DFT results

OH/H-terminated Ge(100)-(2×1) (one of each per dimer, all OH on the same side of the dimer row), Ti atom (in C9H21O3Ti; bonded to 3 O, and to O of the surface) of the adsorbed product of the step O-H* + Ti(OiPr)4 → O-Ti(OiPr)3* + iPrOH, areal coverage of 0.78 per square nanometer by r²SCAN on r²SCAN+rVV10 geometries (remark: the product may have lower forms) -> Bader charge of Ti (ground state) 2.22 e
trimolybdenum silicide (Mo3Si) (space group Pm-3n), vacancy-mediated titanium diffusion, substituting for Mo, as a complex with a vacant Mo site by r2SCAN -> Bader charge of Ti (in the lowest state) 1.21 e, magnetic moment of Ti (in the lowest state) 0 μB, relaxation volume (in the lowest state) -6.0 Å³, shortest Ti-Mo distance (in the lowest state) 2.43 Å, shortest Ti-Si distance (in the lowest state) 2.71 Å
interstitial Ti atom in amorphous hydrogenated silicon carbonitride, a-SiCN:H, containing 39 at.% H, q = +1, average of the lowest-energy sites of the cells by r2SCAN (remark: the glass is a bond-switching model) -> Bader charge of Ti 1.75 e, net spin moment 1 μB
bare C54-TiSi2(001), surface Ti atom (bonded to 8 Si, and to I of the adsorbate; level with the adsorbate-free surface's top heavy atom; one of 2 alike) beside intact adsorbed TiI4, coverage 0.64 per nm² by r²SCAN on r²SCAN+rVV10 geometries (remark: the thin slab distorts; the surface is metastable, as it has a lower form; partly dissociated, with a bond stretched by over 18%) -> Bader charge of Ti (ground state) 1.28 e, Bader charge of Ti (with the core hole, counting its charge) 0.88 e
AlSc (space group Pm-3m), vacancy-mediated titanium diffusion, substituting for Al, as a complex with a vacant Al site by r2SCAN -> Bader charge of Ti (in the lowest state) 0.17 e, magnetic moment of Ti (in the lowest state) 1.70 μB, relaxation volume (in the lowest state) 3.0 Å³, shortest Ti-Sc distance (in the lowest state) 2.93 Å, shortest Ti-Al distance (in the lowest state) 3.26 Å
titanium interstitial in amorphous LaAlO3, q = +2, average of the lowest-energy sites of the cells by r2SCAN (remark: a learned potential made the glass) -> Bader charge of Ti 1.54 e, net spin moment 1 μB
ZrSi2 (space group Cmcm), interstitial Ti by r2SCAN -> Bader charge of Ti 0.90 e, magnetic moment of Ti 0 μB, relaxation volume 24.0 Å³, shortest Ti-Si distance 2.33 Å, shortest Ti-Zr distance 2.85 Å
OH-terminated anatase TiO2(001) (4.7 terminal OH nm⁻²), surface Ti atom (bonded to 5 O, and to Br of the adsorbate; 1.6 Å below the adsorbate-free surface's top heavy atom; one of 4 alike) beside intact adsorbed HfBr4, areal coverage of 0.78 per square nanometer by r²SCAN on r²SCAN+rVV10 geometries (remark: the real surface's full reconstruction is left out) -> Bader charge of Ti (ground state) 2.26 e, range of the initial-state Ti 2p3/2 shifts over the like atoms (highest less lowest) 0.24 eV
HfO2(-111) (monoclinic, hydroxylated, 2.3 terminal OH nm⁻² + 2.3 bridging OH nm⁻²), Ti atom (bonded to 4 I, and to O of the surface) of intact adsorbed TiI4, areal coverage of 0.76 per square nanometer by r²SCAN on r²SCAN+rVV10 geometries (remark: a bond of the surface opens; less sure, as electrons probably drifted into a level that the hole pulls down) -> Bader charge of Ti (with the core hole, counting its charge) 1.52 e, adsorbate's gain of Bader electrons with the core hole (which overstates the charge transfer) 0.42
bare TiN(100), surface Ti atom (bonded to 5 N, and to C of the adsorbate; 0.1 Å below the adsorbate-free surface's top heavy atom; one of 4 alike) beside intact adsorbed CoCp(CO)2, coverage 0.86 per nm² by r²SCAN on r²SCAN+rVV10 geometries (remark: partly dissociated, with a bond stretched by over 18%) -> Bader charge of Ti (ground state) 1.84 e, Bader charge of Ti (with the core hole, counting its charge) 1.47 e
palladium silicide (Pd2Si) (space group P-62m), diffusion of interstitial titanium by r2SCAN -> Bader charge of Ti (at the transition state) 1.46 e, magnetic moment of Ti (at the transition state) 0 μB, relaxation volume (at the transition state) 28.2 Å³, shortest Ti-Pd distance (at the transition state) 2.35 Å, shortest Ti-Si distance (at the transition state) 2.48 Å
fluorinated wurtzite-phase ZnO(10-10) carrying 11.9 F/nm², Ti atom (in Cl3Ti; bonded to 3 Cl, and to O and F of the surface) of reacted TiCl4 (split into Cl3Ti (on F, O and Zn) and Cl (on Zn)), areal coverage of 0.75 per square nanometer by r²SCAN on r²SCAN+rVV10 geometries (remark: the surface is metastable, as it has a lower form; other products may be lower; less sure, as electrons probably drifted into a level that the hole pulls down) -> Bader charge of Ti (with the core hole, counting its charge) 1.89 e, adsorbate's gain of Bader electrons with the core hole (which overstates the charge transfer) 0.65